DFT results

AM05 run on RbHS (Cmcm) (remark: without LO-TO splitting) finished: highest zone-center phonon = 2567 cm⁻¹
HSE06 run on MoSi2-type AlAu2 (I4/mmm) (remark: without LO-TO splitting) finished: highest zone-center phonon = 193 cm⁻¹
PBEsol run on AgAcPH (P4/nmm, #129), [100]–[001] shear strain: +2.4% (remark: without LO-TO splitting) finished: highest zone-center phonon = 917 cm⁻¹
PET-OMAD-S (machine-learned potential) run on CaCl2 (Fm-3m) (remark: without LO-TO splitting) finished: highest zone-center phonon = 192 cm⁻¹
MACE-MPA-0 (machine-learned potential) run on Na2ScPS4 (P2/m) (remark: without LO-TO splitting) finished: highest zone-center phonon = 338 cm⁻¹
r2SCAN run on HgZn₄Se₂Te₃ (R3m, #160) (remark: without LO-TO splitting) finished: highest zone-center phonon = 228 cm⁻¹
PBEsol run on NiGeO₃ (R3c, #161), constrained to the NiSnO₃ lattice (remark: without LO-TO splitting) finished: highest zone-center phonon = 530 cm⁻¹
PBEsol run on InBiO₄ (P2/c, #13), ε_biax = +1.5% in the (001) plane (remark: without LO-TO splitting) finished: highest zone-center phonon = 622 cm⁻¹